- C32H22F10N2O6 (No. 2): r2SCAN+rVV10 mean Bader basin volume (C) 8.6 Å³, mean Bader basin volume (H) 6.0 Å³, mean Bader basin volume (O) 16.8 Å³, mean Bader basin volume (N) 13.4 Å³, mean Bader basin volume (F) 15.3 Å³
- Mg3AuIn (No. 221): r²SCAN states at the Fermi level 0.28 per eV per atom
- Ho4B6O15 (No. 15): HSE06 (remark: 4f levels left out) calculated band gap 7.31 eV
- Sr3YbIrO6 (No. 167): r²SCAN energy of formation -2.69 eV per atom
- Sc2Pd4Zn3 (No. 12): r²SCAN energy of formation -0.73 eV per atom
- CrCl3·6H2O (No. 15): r2SCAN+U+rVV10 shear modulus 8.3 GPa, Young's modulus 22.3 GPa, Poisson ratio 0.34, density 1.96 g/cm³, hydrostatic bulk modulus 21.5 GPa, universal anisotropy index 0.84 [expt.: density = 1.835 g/cm³ (bright green isomer, (Cr(H2O)4Cl2)Cl.2H2O, 298 K)]
- MgAl2O4 (P3m1): r2SCAN with spin–orbit coupling valence spin splitting 0.00 meV, conduction spin splitting 0.00 meV
- CaCo(AsO4)(OH) (P212121): r2SCAN+U mean electron mass 0.52 electron masses
- Mg3Zn2In2 (C2/m): r²SCAN colour CIELAB (L*) 91, colour CIELAB (a*) -1, colour CIELAB (b*) -2, colour CIELAB (C*) 3
- Sr3ScSn6 (R-3c): r²SCAN energy of formation -0.59 eV per atom
- Ra2AmWO6 (No. 225): r2SCAN+U interband ε2 (0.5 eV) 23, interband ε2 (0.75 eV) 11, interband ε2 (1 eV) 10, interband ε2 (1.25 eV) 8.6, interband ε2 (1.5 eV) 3.7, interband ε2 (2 eV) 0.00
- Mg3Ni2Ga9 (No. 71): r²SCAN mean Bader charge (Mg) 1.60 e, mean Bader charge (Ni) -0.56 e, mean Bader charge (Ga) -0.41 e
- TiPd2Cu2 (No. 12): r²SCAN electrons per atom (filled shells, Ti 3d) 2.8, band centre from the Fermi level (filled shells, Ti 3d) -2.29 eV, electrons per atom (filled shells, Pd 4d) 9.3, band centre from the Fermi level (filled shells, Pd 4d) -3.42 eV, electrons per atom (filled shells, Cu 3d) 9.7, band centre from the Fermi level (filled shells, Cu 3d) -2.81 eV
- Mg3Ir5B2 (No. 127): r²SCAN interband ε2 (3 eV) 11, interband ε2 (5 eV) 7.7
- SrMg5Ga2 (Immm): r²SCAN volume 24.0 Å³ per atom
- K2AgSnBr6 (No. 87): r2SCAN+rVV10 electrons per atom (filled shells, Sn 5p) 1.7, electrons per atom (filled shells, Br 4p) 5.5, band centre from the Fermi level (filled shells, Br 4p) -3.07 eV